* tetragonal Mo2B (001)/orthorhombic BaMgF4 (010) interface: r2SCAN+rVV10 (remark: this method failed a lab check: work of separation) work of separation 0.65 J/m²
* I4/mmm SrGa4(101) on P-3m1 Ta2C(01-11): r2SCAN+rVV10 work of separation 2.67 J/m², shortest interatomic distance across the interface 2.62 angstrom, contact potential difference (CPD) -0.28 eV
* tetragonal Hf2Ge (101)/trigonal BaMg2Bi2 (0001) interface: r2SCAN+rVV10 (remark: this method failed a lab check: work of separation) work of separation 1.72 J/m²
* W (110) deposited on B-type pentoxide-type Nb2O5 (111): r2SCAN+rVV10 (remark: this method failed a lab check: a work of adhesion's change between two substrates) work of separation 2.03 J/m², metal–substrate work of adhesion Wa (not exceeding 2σ_metal) 2.03 J/m², θc 119 deg
* NaCl-type HoAs (100)/tetragonal Sn (110) interface: r2SCAN+rVV10 work of separation 0.83 J/m², shortest interatomic distance across the interface 3.02 angstrom, contact potential difference (CPD) -0.56 eV
* Pt3Sn (111) deposited on scheelite-type CaWO4 (001): r2SCAN+rVV10 (remark: this method failed a lab check: a work of adhesion's change between two substrates) work of separation 0.55 J/m², metal–substrate work of adhesion Wa (not exceeding 2σ_metal) 0.55 J/m², θc 133 deg
* Ni (111) deposited on ruthenium diboride-type RuB2 (110): r2SCAN+rVV10 (remark: this method failed its lab check) work of separation 4.32 J/m², metal–substrate work of adhesion Wa (not exceeding 2σ_metal) 4.32 J/m², θc 42 deg
* R-3m RbPrSe2(10-14) on F-43m AlP(110): r2SCAN+rVV10 work of separation 0.44 J/m², shortest interatomic distance across the interface 2.48 angstrom, dipole-induced potential shift at the interface -1.08 eV
* triclinic Mg2V2O7 (001)/hexagonal MoS2 (0001) interface: r2SCAN+rVV10 work of separation 0.27 J/m², shortest interatomic distance across the interface 2.83 angstrom, dipole-induced potential shift at the interface 0.02 eV
* fcc Co (100)/tetragonal Hf2Si (101) interface: r2SCAN+rVV10 work of separation 3.89 J/m², shortest interatomic distance across the interface 2.33 angstrom, contact potential difference (CPD) 0.99 eV
* orthorhombic Sr2Ta2O7 (010)/tetragonal BaSrTi2O6 (100) [perovskite (110)] interface: r2SCAN+rVV10 work of separation 0.95 J/m², shortest interatomic distance across the interface 2.40 angstrom, dipole-induced potential shift at the interface -0.85 eV
* Fd-3m C(100) on P42/mmc PtS(101): r2SCAN+rVV10 work of separation 2.41 J/m², shortest interatomic distance across the interface 1.81 angstrom, dipole-induced potential shift at the interface -0.16 eV
* rhombohedral Ga2O3 (01-12)/tetragonal K2HgO2 (101) interface: r2SCAN+rVV10 work of separation 1.00 J/m², shortest interatomic distance across the interface 1.92 angstrom, dipole-induced potential shift at the interface 4.23 eV
* Ag (111) deposited on anti-CdI2-type Ta2C (01−12): r2SCAN+rVV10 work of separation 2.56 J/m², metal–substrate work of adhesion Wa (not exceeding 2σ_metal) 2.48 J/m², θc 0 deg, interfacial spacing d 2.03 angstrom
* monoclinic AlGa3N4 (010) [wurtzite (11-20)]/rhombohedral MnTiO3 (01-12) interface: r2SCAN+rVV10 work of separation 2.73 J/m², shortest interatomic distance across the interface 1.82 angstrom, dipole-induced potential shift at the interface 0.39 eV
* P63/mmc Ti2AlC(0001) on I4/mmm TiH2(101): r2SCAN+rVV10 work of separation 3.88 J/m², shortest interatomic distance across the interface 1.90 angstrom, contact potential difference (CPD) 0.63 eV